Computed values

Zr2C (space group P-31m) by hybrid DFT (HSE06) → calculated bandgap energy 0.00 eV
Au3 Hf1 Na1 Te4 (space group P4̄3m) by DFT (PBEsol) → conduction-band effective mass 0.12 m0
ordered Mg₀.₂Zn₀.₈S₀.₈Se₀.₂ (space group R3m) by vdW-DF-cx → formation enthalpy -0.96 eV atom⁻¹
Ga2 In1 N4 Y1 (space group I4̄), (001) biaxial strain, ε = -3.6% by DD-RSH-CAM → calculated Eg (direct) 3.043 eV
ordered In₀.₂₅Al₀.₇₅P₀.₅Sb₀.₅ (space group Amm2) by DFT (PBEsol) → B0 63 GPa
ordered KTlSe₁.₅S₀.₅ (space group Fmm2) by DFT (r2SCAN) → mh* (harmonic average over directions) 0.904 m0, maximum zone-centre phonon frequency ω_max of the modelled cell 261.5 cm-1, ΔH_mix relative to KTlSe₂ (I4/mcm) and KTlS₂ (I4/mcm) 3.600 meV per atom
Mg1 Pd5 (space group Cmmm) by EAM (force field) → Voigt–Reuss–Hill shear modulus 33.53 GPa, Hill-averaged Young's modulus 93.54 GPa, ν_VRH 0.395, vL (polycrystal) 4.418 km s⁻¹, transverse sound velocity vt of the polycrystalline aggregate 1.842 km s⁻¹, Debye temperature derived from elastic moduli 248.4 K
Ag1 Ca4 Pd4 Zn1 (space group C2/m) by optB86b-vdW → calculated bandgap energy 0.00 eV